First-principles data

| crystal | symmetry | method | result |
|---|---|---|---|
| sodium thallium chloride (Na4TlCl5) | Immm | r2SCAN+rVV10 | energy separation between the two highest valence bands 1.76 eV |
| lead lutetium gold sulfide (PbLuAuS3) | Cmcm | r2SCAN | effective electron mass in the b direction 0.28 m_0; electron effective mass me* along the a direction 0.50 m_0; electron m* (∥ c) 0.73 m_0 |
| MoRh6Ir2 intermetallic | C2/m | r2SCAN | C44 216 GPa; C55 161 GPa; C66 213 GPa; C15 35.2 GPa; C25 7.8 GPa; C35 -40.9 GPa |
| Sr2Au15Sb2 | R-3m | r2SCAN | Sr 4d projected DOS at the Fermi level (states/eV per Sr atom) 0.31; Au 5d projected DOS at the Fermi level (states/eV per Au atom) 0.089; Sb 5s projected DOS at the Fermi level (states/eV per Sb atom) 0.049; Sb 5p projected DOS at the Fermi level (states/eV per Sb atom) 0.55 |
| thallium(I) trithiocarbonate | C2/c | r2SCAN+rVV10 | bulk modulus divided by modulus of rigidity 2.46; longitudinal wave velocity 2.28 km s⁻¹; vt 1.17 km s⁻¹; average sound velocity 1.31 km s⁻¹; Debye temperature 136 K; κph,min 0.31 W/(m K) |
| Sc3As2Te | I4/mmm | r2SCAN | average partial charge on scandium by Bader partitioning 1.63 e; average partial charge on arsenic by Bader partitioning -1.77 e; average partial charge on tellurium by Bader partitioning -1.36 e |
| BaSrMgTeO6 | F-43m | r2SCAN | Ba-site Vzz 0.00 ×10²¹ V/m²; Sr-site Vzz 0.00 ×10²¹ V/m²; Mg-site Vzz 0.00 ×10²¹ V/m²; Te-site Vzz 0.00 ×10²¹ V/m²; O-site Vzz 10.8 ×10²¹ V/m²; asymmetry parameter of the electric field gradient at O 0.14 |
| potassium calcium uranium oxide (K4CaU3O12) | Im-3m | HSE06 | theoretical Eg 4.0 eV |
| TiFeCoAl | F-43m | r2SCAN | energy separation between the two highest valence bands 0.00 eV |
| LaYCo2Ge4 | Amm2 | r2SCAN | formation enthalpy -0.6 eV atom⁻¹ |
| Tl2CaMnCl6 | R-3 | r2SCAN+U+rVV10 | net spin moment 0.0 Bohr magnetons per atom |
| hafnium titanium nitride (Hf2TiN2) | C2/m | r2SCAN | absorptive part of the interband relative permittivity at 3 eV 11; absorptive part of the interband relative permittivity at 5 eV 6.3 |
| nickel oxide (Ni5O8) | R-3m | r2SCAN+U | bulk modulus divided by modulus of rigidity 1.76; longitudinal wave velocity 6.63 km s⁻¹; vt 3.78 km s⁻¹; average sound velocity 4.20 km s⁻¹; Debye temperature 575 K; κph,min 1.7 W/(m K) |
| lanthanum platinum silicide (LaPt2Si) | Cmcm | r2SCAN | formation enthalpy -1.2 eV atom⁻¹ |
| C30H28S2 | P-1 | HSE06 | theoretical Eg 2.8 eV |
| Y3RuIn5 intermetallic | P-62m | r2SCAN | ρλ figure of merit along the worst transport axis 24.3 ×10⁻¹⁶ Ω m² |